Computed values

formula; space group; system; theory; result
monoclinic Mn4O3F9; #5; -; PBE+U; magnetic moment per atom 0.81 Bohr magnetons per atom
monoclinic ScInSi2O7; #15; -; DFT (PBEsol); formation enthalpy -2.81 eV/atom
rhombohedral Na2TaNbO6; #146; -; DFT (PBE); cell volume per atom 13.3 Å³ per atom
HgZnS2; P63mc; -; DFT (PBE); cell volume per atom 23.4 Å³ per atom
triclinic MgAg2SiS4; #1; -; DFT (PBEsol); effective mass of electrons 0.22 m₀
SrCaPI; Pmm2; at 4.5 GPa; MACE-MPA-0 (machine-learned potential); cell volume per atom 37.3 Å³ per atom
ScVAs2; R-3m; -; PET-OMat-S (machine-learned potential); "VRH shear modulus G 43.78 GPa; Hill-averaged Young's modulus 113.2 GPa; elastic stiffness c11 141.7 GPa; elastic stiffness c12 55.65 GPa; elastic stiffness c13 72.45 GPa; elastic stiffness c33 137.8 GPa"
orthorhombic VWC2; #25; -4.5% equibiaxial strain in (001); MACE-MPA-0 (machine-learned potential); cell volume per atom 9.3 Å³ per atom